Q: What does r²SCAN ΔSCF on r²SCAN+rVV10 geometries give for a surface Ga atom (bonded to 3 O, and to Cl of the adsorbate; 1.9 Å below the adsorbate-free surface's top heavy atom) beside reacted BCl3 (split into BCl2 (on O and Zn) and Cl (on Ga)) on bare amorphous InGaZnO4 (coverage 0.86 per nm²) (remark: its lab check passed, but had no case like this; one small patch, and a learned potential made the glass; its calibration, in a metal, may not carry over; other products may be lower)?
A: The Ga 2p3/2 binding energy (referenced to the vacuum level of the adsorbate-free surface, calibrated to one measured line) is 1123.33 eV.

Q: What does RPBE ΔSCF on r²SCAN+rVV10 geometries give for a Ga atom (bonded to 3 C, and to 3 Mo of the surface) of intact adsorbed GaEt3 on bare Mo(110) (coverage 0.89 per nm²) (remark: its lab check passed, but had no case like this; its calibration, in a metal, may not carry over; at best metastable, as a reacted form is lower)?
A: The binding energy of the Ga 2p3/2 photoemission line (zero at the Fermi level, calibrated using one measured line) is 1115.99 eV.

Q: What does HSE06 ΔSCF on r²SCAN+rVV10 geometries give for a Ga atom (bonded to C, and to O of the surface) of intact adsorbed GaMe on hydroxylated α-Al2O3(0001) surface with 15.3 bridging OH groups per nm² (coverage = 0.73/nm2) (remark: its lab check passed, but had no case like this; its calibration, in a metal, may not carry over)?
A: The Ga 2p3/2 binding energy (referenced to the vacuum level of the adsorbate-free surface, calibrated to one measured line) is 1121.59 eV.

Q: What does PBEsol ΔSCF on r²SCAN+rVV10 geometries give for a Ga atom (bonded to 3 C, and to 3 Ru of the surface) of intact adsorbed GaEt3 on bare Ru(0001) (coverage 0.99 per nm²) (remark: its lab check passed, but had no case like this; its calibration, in a metal, may not carry over; at best metastable, as a reacted form is lower)?
A: The binding energy of the Ga 2p3/2 photoemission line (zero at the Fermi level, calibrated using one measured line) is 1115.91 eV.